Computed values

Q: What does ωB97X-D3(BJ) give for the abstraction TiBr4(g) + GeH3(g) → TiBr3(g) + GeH3Br(g)?
A: The length of the reacting Ti–Br bond in the first reactant is 2.30 Å, the Mayer bond order of the first reactant's reacting titanium–bromine bond is 1.24 and the q(Ti) (Hirshfeld, reactant 1) is 0.30 e.

Q: What does ωB97X-D3(BJ) give for the gas-phase TiHBr3···AlH3 adduct formed prior to ligand exchange to TiH2Br2 and AlH2Br (spin multiplicity 1)?
A: The Ti–Br distance (bond broken in the reaction) is 2.33 Å, the Mayer bond index of the Ti-Br bond that the reaction cleaves is 1.21, the Al–H distance (bond broken in the reaction) is 1.66 Å, the Mayer bond index of the Al-H bond that the reaction cleaves is 0.58, the titanium–hydrogen distance for the bond that the reaction forms is 1.91 Å and the Mayer bond index of the Ti-H bond that the reaction creates is 0.38.